Computed values

Q: What does RPBE-D3//r2SCAN+rVV10 give for As(OEt)3 adsorbed on α-cristobalite SiO2(101) with 4.9 single silanols per nm² (undissociated, 0.61 molecules/nm²) (remark: the same calculation in r2SCAN+rVV10 missed its lab check)?
A: The electronic adsorption energy ΔE_ads, exothermic negative is -1.01 eV.